{"formula": "am-InGaZnO4", "case": "O atom (bonded to 1 In, 1 Ga and 2 Zn; 3.23 Å from the defect) at interstitial H (charge +1; as a hydroxyl; nearest metals Ga at 2.4 Å, Ga at 2.6 Å, In at 2.7 Å, In at 2.8 Å and In at 2.8 Å)", "xc": "HSE06 on r²SCAN geometries", "remark": "such values missed their lab check; a learned potential made the glass", "¹⁷O quadrupolar coupling constant C_Q [MHz]": 4.34}
{"formula": "amorphous phase of In-Ga-Zn-O with 3:1:1 cation stoichiometry", "case": "O atom (bonded to 3 In and 1 Zn; 3.19 Å from the defect) at an O vacancy (charge +2; the missing O was bonded to 2 In, 1 Ga and 1 Zn; nearest metals Zn at 2.1 Å, In at 2.5 Å, In at 2.5 Å, Ga at 2.7 Å and In at 3.5 Å)", "xc": "LAK on r²SCAN geometries", "remark": "such values missed their lab check; a learned potential made the glass; includes a lasting rearrangement of the glass", "¹⁷O quadrupolar coupling constant C_Q [MHz]": -2.23}
{"formula": "amorphous In-Ga-Zn oxide (In:Ga:Zn = 10:1:1)", "case": "O atom (bonded to 2 In and 1 Zn at 1.93 to 2.15 Å), defect-free, quenched sample 3", "xc": "HSE06 on r²SCAN geometries", "remark": "such values missed their lab check; a learned potential made the glass", "¹⁷O quadrupolar coupling constant C_Q [MHz]": 3.61}
{"formula": "amorphous Ga-Zn oxide (Ga:Zn = 1:1)", "case": "O atom (bonded to 2 Ga and 1 Zn; 3.46 Å from the defect) at interstitial H (charge -1; as H on metal; nearest metals Zn at 1.7 Å, Zn at 1.9 Å, Zn at 2.3 Å, Zn at 2.8 Å and Zn at 3.0 Å)", "xc": "r²SCAN", "remark": "such values missed their lab check; a learned potential made the glass; usually not the lowest form at this charge; includes a lasting rearrangement of the glass", "¹⁷O quadrupolar coupling constant C_Q [MHz]": -5.07, "asymmetry parameter of the nuclear quadrupole interaction": 0.73}
{"formula": "amorphous indium-zinc oxide (2:1 In:Zn)", "case": "O atom (bonded to 3 In and 1 Zn; 3.34 Å from the defect) at interstitial H (charge +1; as a hydroxyl; nearest metals Zn at 2.4 Å, In at 2.7 Å, In at 2.7 Å, Zn at 2.8 Å and In at 2.9 Å)", "xc": "LAK on r²SCAN geometries", "remark": "such values missed their lab check; a learned potential made the glass; includes a lasting rearrangement of the glass", "¹⁷O quadrupolar coupling constant C_Q [MHz]": 3.43}
{"formula": "amorphous phase of In-Ga-Zn-O with 5:1:6 cation stoichiometry", "case": "O atom (bonded to 2 In and 2 Zn; 3.01 Å from the defect) at interstitial H (charge -1; as H on metal; nearest metals In at 1.8 Å, Zn at 2.2 Å, Zn at 2.5 Å, Zn at 3.2 Å and In at 3.3 Å)", "xc": "LAK on r²SCAN geometries", "remark": "such values missed their lab check; a learned potential made the glass; usually not the lowest form at this charge", "¹⁷O quadrupolar coupling constant C_Q [MHz]": 2.50}
{"formula": "amorphous phase of In-Ga-Zn-O with 1:1:2 cation stoichiometry", "case": "O atom (bonded to 2 In, 1 Ga and 1 Zn; 2.98 Å from the defect) at an O vacancy holding one H (charge +1; as H on metal; the missing O was bonded to 1 In, 1 Ga and 2 Zn; nearest metals Zn at 2.0 Å, Zn at 2.0 Å, In at 2.2 Å, Ga at 2.5 Å and Zn at 3.4 Å)", "xc": "r²SCAN", "remark": "such values missed their lab check; a learned potential made the glass; the sign means little, as η is near 1", "¹⁷O quadrupolar coupling constant C_Q [MHz]": 2.39, "asymmetry parameter of the nuclear quadrupole interaction": 0.97}
{"formula": "amorphous indium-zinc oxide (5:1 In:Zn)", "case": "O atom (bonded to 3 In at 2.08 to 2.19 Å), defect-free, quenched sample 2", "xc": "LAK on r²SCAN geometries", "remark": "such values missed their lab check; a learned potential made the glass", "¹⁷O quadrupolar coupling constant C_Q [MHz]": 3.82}